DFT results

1. Mo$_5$CrGa$_2$ (P$\bar{4}$m2): DFT-r2SCAN electrons per atom (filled shells, Ga 4p) 2.3, band centre from the Fermi level (filled shells, Ga 4p) -3.41 eV
2. Ca2Zn4GaAl3 (P-4m2): DFT-r2SCAN electrons per atom (filled shells, Zn 3d) 9.9, band centre from the Fermi level (filled shells, Zn 3d) -7.57 eV, electrons per atom (filled shells, Ga 4s) 1.4, band centre from the Fermi level (filled shells, Ga 4s) -6.37 eV, electrons per atom (filled shells, Ga 4p) 2.9, band centre from the Fermi level (filled shells, Ga 4p) -2.98 eV
3. Sc$_4$Ru$_3$Cu (P4/mmm): DFT-r2SCAN electrons per atom (filled shells, Sc 3d) 1.8, band centre from the Fermi level (filled shells, Sc 3d) -1.91 eV, electrons per atom (filled shells, Ru 4d) 7.6, band centre from the Fermi level (filled shells, Ru 4d) -1.79 eV, electrons per atom (filled shells, Cu 3d) 9.7, band centre from the Fermi level (filled shells, Cu 3d) -3.29 eV
4. FrAsH (C2/m): r2SCAN+rVV10 electrons per atom (filled shells, As 4s) 1.7, band centre from the valence band top (filled shells, As 4s) -10.73 eV, electrons per atom (filled shells, As 4p) 3.9, band centre from the valence band top (filled shells, As 4p) -2.88 eV, electrons per atom (filled shells, H 1s) 0.9, band centre from the valence band top (filled shells, H 1s) -5.98 eV
5. C$_{28}$H$_{24}$CoN$_{18}$ (P$\bar{1}$): r2SCAN+rVV10 electrons per atom (filled shells, Co 3d) 7.2, band centre from the valence band top (filled shells, Co 3d) -1.79 eV, electrons per atom (filled shells, C 2p) 2.6, band centre from the valence band top (filled shells, C 2p) -5.79 eV, electrons per atom (filled shells, N 2p) 3.4, band centre from the valence band top (filled shells, N 2p) -4.92 eV
6. Cs3YBi2S6 (C2/m): r2SCAN+rVV10 electrons per atom (filled shells, Cs 5p) 6.0, band centre from the valence band top (filled shells, Cs 5p) -8.26 eV, electrons per atom (filled shells, Y 4d) 1.7, electrons per atom (filled shells, Bi 6s) 2.0, band centre from the valence band top (filled shells, Bi 6s) -9.53 eV, electrons per atom (filled shells, Bi 6p) 2.1
7. Mg$_5$In$_3$ (Fmmm): DFT-r2SCAN electrons per atom (filled shells, In 5s) 1.5, band centre from the Fermi level (filled shells, In 5s) -5.45 eV, electrons per atom (filled shells, In 5p) 3.1, band centre from the Fermi level (filled shells, In 5p) -2.78 eV
8. AgBiIn$_4$S$_8$ (R3m): DFT-r2SCAN electrons per atom (filled shells, Ag 4d) 9.8, band centre from the valence band top (filled shells, Ag 4d) -2.83 eV, electrons per atom (filled shells, Bi 6s) 2.0, band centre from the valence band top (filled shells, Bi 6s) -9.52 eV, electrons per atom (filled shells, Bi 6p) 2.1, electrons per atom (filled shells, In 5s) 0.9